First-principles data

low-density a-InGaZnO4 model with ρ = 4.75 g·cm⁻³, In atom (bonded to 5 O and 1 H; to 6 O without the defect; 2.28 Å from the defect) at an O vacancy holding one H (charge +1; as H on metal; the missing O was bonded to 2 In and 1 Ga; nearest metals Ga at 1.8 Å, In at 2.3 Å, In at 2.4 Å, Ga at 3.3 Å and Zn at 3.4 Å) by LAK on r2SCAN geometries (remark: such values missed their lab check, which had only other elements; a learned potential made the glass; the sign means little, as η is near 1) → quadrupole coupling C_Q of ¹¹⁵In -163 MHz